First-principles data

Crystal	Theory	Remark	Number of Bader electrons gained by the electrode per interface area [per nm²]
MIM capacitor stack with an amorphous ZrO$_{2}$ dielectric and Pt(111) electrodes	r2SCAN meta-GGA	one small model of the interface	0.68
a stack of amorphous SiO2 between W(110) electrodes with 1.8 more O per nm²	r2SCAN meta-GGA	one small model of the interface	-5.03